Simulation summary

Formula	Space group	Case	Functional	Remark	Result
a 2-atom In cluster on α-cristobalite SiO2(101) with 2.4 OSiMe3 and 2.4 OH per nm²	-	lowest heaped or upright form	r2SCAN+rVV10	an atom lies within the surface	shortest In-In distance in the cluster 2.99 Å; shortest adsorbate–H(surface) distance 2.78 Å; cluster charge by Bader (QTAIM) partitioning 0.18 e; net spin magnetisation of the cluster by Hirshfeld partitioning 1.6 Bohr magnetons; E$_{adh}$ (vs. isolated cluster at its as-adsorbed geometry, positive if bound) 0.51 eV
bare β-Mo2N(001)	-	ordered monolayer of the thiol C12H26S (R-SH → RS* + ½ H2, R = dodecyl), 3.69 molecules per nm², 2 per cell	rev-vdW-DF2	not checked against measurements; r2SCAN+rVV10's magnetism here may be an artefact	WF of the uncoated surface 4.14 eV
hafnium nitride HfN	Fm$\bar{3}$m, No. 225	stretched along [111], otherwise unconstrained	r²SCAN	past the first instability in r2SCAN	volume change at 50% tensile strain 36.5 %
Si dangling bond back-bonded to three Si atoms near the HfO$_{2}$/Si(001) interface	-	0.7 Å into the Si from interface 2, the lower (001) face of Si against HfO2, total charge 0, reaction: Si-H + H2O → Si-OH + H2	r2SCAN + harmonic transition-state theory	one path at one site in one model; an end point may not be fully relaxed; more than one step, with one saddle converged; only H's modes are counted, with one too many at the saddle; no tunnelling; not checked against measurements	factor by which the forward reaction is faster with hydrogen than with deuterium at 125 °C 1.1; factor by which the forward reaction is faster with hydrogen than with deuterium at 400 °C 1.1